Computed values

Formula, Symmetry, Case, Method, Remark, Electron effective mass m* [m₀]
tetragonal LaYAl2O6 (lanthanum yttrium aluminum oxide), "I-42m, #121", biaxially strained by +3% in the (001) plane, DFT-PBE, -, 0.72
Hf3ZrO8, Amm2, +1.12% shear strain between [010] and [100], DFT-PBEsol, -, 0.90
Ga2AlAs3, Imm2, -2% biaxial strain in the (001) plane, DFT-PBEsol, -, 0.06
trigonal ordered GaSe0.75S0.25, "P3m1, #156", -, r2SCAN+rVV10, -, 0.23
hexagonal B2NP, "P-6m2, #187", at 6 GPa, rev-vdW-DF2, -, 0.09
cubic Sr2SnZrO6 (strontium tin zirconium oxide), "Fm-3m, #225", -, DFT-PBE, -, 0.37
tetragonal TiSiO4, "I4_1md, #109", biaxially strained by +0.75% in the (100) plane, GLLB-SC, doubtful, 3.11
tetragonal LiOH, "P4/nmm, #129", biaxially strained by +2% in the (001) plane, rev-vdW-DF2, -, 0.66
SnGeSi2O8, Immm, -, DFT-PBE, -, 0.31
orthorhombic LiH2OCl, "Cmcm, #63", biaxially strained by -0.75% in the (100) plane, DFT-r2SCAN, -, 0.47
monoclinic ordered Sc0.25Ga0.5Al0.25N, "Pm, #6", -2% strain applied along the [010] axis, DFT-PBE, -, 0.28
monoclinic ZrSiC2, "Cm, #8", -, DFT-PBE, doubtful, 1.81
h-BN, "P6_3/mmc, #194", -, rev-vdW-DF2, -, 0.52
tetragonal Ba2GaTaO6 (barium gallium tantalum oxide), "P4/mmm, #123", -, TPSS, doubtful, 0.43
rhombohedral Cs2In2Br3F3, "R3m, #160", biaxially strained by +3.6% in the (0001) plane, DFT-PBE, -, 0.70
orthorhombic NaLuTi2O6 (sodium lutetium titanium oxide), "Amm2, #38", at 2.5 GPa, WC, "doubtful: the k-points may have missed a band edge, or a crossing of bands", 1.26